Calculated properties

Crystal	Space group	Case	Functional	Remark	Result
zincite (ZnO)	-	pair made of substitutional sodium on the zinc site and substitutional copper on the zinc site, spin-1/2 center with charge -1, near-Cs symmetry	r2SCAN on HSE06 geometries	-	net spin magnetization summed over all Cu sites 0.68 electrons; net spin magnetization summed over all Na sites 0.00 electrons; net spin magnetization summed over all O sites 0.30 electrons; net spin magnetization summed over all Zn sites 0.02 electrons
diamond cubic Si	Fd3̄m, #227	pair made of an interstitial copper atom and a substitutional tin atom, defect charge 0, electron spin 1/2, point symmetry close to C_2v	r2SCAN on HSE06 geometries	probably depends on the cell's size	net spin magnetization summed over all Cu sites 0.10 electrons; net spin magnetization summed over all Si sites 0.89 electrons; net spin magnetization summed over all Sn sites 0.01 electrons